Calculated properties

Task: estimate the band alignment in G0W0 (on r2SCAN's bands) result for a (100) slab of orthorhombic MgBe2Te3 (magnesium beryllium telluride) (Cmc21).
Answer: ionisation energy by G0W0 6.65 eV and electron affinity by G0W0 at the most stable face 2.90 eV

Q: What does the study of doping limits (r2SCAN+rVV10, against HSE06's band edges) give for orthorhombic Mg2CdTeSe2 (Cmc21)?
A: The n-type doping limit below the conduction-band bottom is -0.078 eV and the p-type doping limit above the valence-band top is 0.13 eV.